Crystal  Case  Functional  Remark  Mean Born effective charge of Ta [e]  Mean Born effective charge of Hf [e]  Mean Born effective charge of Ca [e]  Mean Born effective charge of O [e]
Pca2₁ HfO2 with Ca on 6.25% and Ta on 12.5% of the cation sites  zero stress, one Hf26Ta4Ca2O64 special quasirandom structure (SQS)  r²SCAN+rVV10  the atoms moved further after the cell was relaxed, which leaves some stress  6.16  5.23  2.57  -2.59